| compound | system | theory | remark | result |
|---|---|---|---|---|
| InS monolayer with the GaSe structure on polar monolayer In2S3 with the α-In2Se3 structure | 1×1 on 1×1 cells, the polar layer strained to fit, the polar layer's dipole away from GaSe-type InS, which lies on its sixfold side | optB86b-vdW | not checked against measurements | interlayer gap Δz between the interfacial atomic planes 2.860 Å; electric potential of the vacuum above relative to the vacuum below -1.347 V |
| SnSSe/HfSe2 heterobilayer (top/bottom) in AbC/AcB stacking, upper layer Se-Sn-S bottom to top | sites lettered from the bottom, anions in capitals, strained to a common lattice | optB86b-vdW | not checked against measurements; sensitive to the choice of valence shells | interlayer gap Δz between the interfacial atomic planes 3.049 Å |
| AcBbA BcCaB configuration of double-layer In2Te3 (α-In2Se3 structure type, inner cations tetrahedral, outer cations octahedral) | sites lettered from the bottom, anions in capitals | optB86b-vdW | not checked against measurements; a layer's own planes slip at some shifts, so it may keep its form only by symmetry; sensitive to the choice of valence shells | interlayer gap Δz between the interfacial atomic planes 3.216 Å |
| AbbA BaaB In2SeTe homobilayer of GaSe-type layers, sequence Se-In-In-Te / Te-In-In-Se from the bottom up | sites lettered from the bottom, anions in capitals | r²SCAN+rVV10 | not checked against measurements | interlayer gap Δz between the interfacial atomic planes 3.443 Å; wavenumber of the rigid-layer shear mode 11.5 cm^-1; rigid-layer breathing mode frequency 21.3 cm^-1 |
| BP atop S-Mo-Se (bottom to top) MoSSe, AbA Ba stacking | sites lettered from the bottom, anions in capitals, strained to a common lattice | optB86b-vdW | not checked against measurements; sensitive to the choice of valence shells | interlayer gap Δz between the interfacial atomic planes 3.526 Å |
| a bilayer of PtSSe (Se-Pt-S from the bottom) on H-MoTe2 in AbA BaC stacking | sites lettered from the bottom, anions in capitals, strained to a common lattice | optB86b-vdW | not checked against measurements; sensitive to the choice of valence shells | interlayer gap Δz between the interfacial atomic planes 3.250 Å |
| a bilayer of PtSSe (S-Pt-Se from the bottom) in AbC AcB stacking | sites lettered from the bottom, anions in capitals | LDA | not checked against measurements | interlayer gap Δz between the interfacial atomic planes 2.659 Å; electrostatic potential jump from the vacuum below to the vacuum above 1214.4 mV; wavenumber of the rigid-layer shear mode 20.2 cm^-1; rigid-layer breathing mode frequency 31.9 cm^-1 |
| monolayer MgBr2 on monolayer SnSe2 in antiparallel AbC AcB stacking | sites lettered from the bottom, anions in capitals, strained to a common lattice | LDA | not checked against measurements | interlayer gap Δz between the interfacial atomic planes 3.096 Å; electrostatic potential jump from the vacuum below to the vacuum above 174.9 mV; wavenumber of the rigid-layer shear mode 14.8 cm^-1; rigid-layer breathing mode frequency 29.4 cm^-1 |
| bilayer MoSSe with the S–S interface (Se–Mo–S/S–Mo–Se) and AbA BcB stacking | at +2% biaxial strain, sites lettered from the bottom, anions in capitals | r²SCAN+rVV10 | not checked against measurements | interlayer gap Δz between the interfacial atomic planes 3.040 Å; electrostatic potential jump from the vacuum below to the vacuum above -70.0 mV; wavenumber of the rigid-layer shear mode 19.4 cm^-1; rigid-layer breathing mode frequency 32.9 cm^-1; valence-band splitting Δ_v(K) between the two highest bands 72 meV; ⟨φ⟩_top − ⟨φ⟩_bottom (layer averages of the electrostatic potential at the atoms) -69.0 mV |
| an antiparallel bilayer of CaI2 in AbC AcB stacking | sites lettered from the bottom, anions in capitals | LDA | not checked against measurements | interlayer gap Δz between the interfacial atomic planes 3.278 Å; electrostatic potential jump from the vacuum below to the vacuum above -3.1 mV; wavenumber of the rigid-layer shear mode 13.3 cm^-1; rigid-layer breathing mode frequency 26.5 cm^-1; ⟨φ⟩_top − ⟨φ⟩_bottom (layer averages of the electrostatic potential at the atoms) -5.0 mV |
| bilayer of BiTeCl (Te-Bi-Cl from the bottom) in AbC AbC stacking | sites lettered from the bottom, anions in capitals | rev-vdW-DF2 | not checked against measurements; sensitive to the choice of valence shells | interlayer gap Δz between the interfacial atomic planes 2.949 Å |
| monolayer MgCl2 on monolayer ZrS2 in antiparallel AbC AcB stacking | sites lettered from the bottom, anions in capitals, strained to a common lattice | optB86b-vdW | not checked against measurements | interlayer gap Δz between the interfacial atomic planes 3.046 Å; electrostatic potential jump from the vacuum below to the vacuum above 94.1 mV; wavenumber of the rigid-layer shear mode 20.2 cm^-1; rigid-layer breathing mode frequency 42.2 cm^-1 |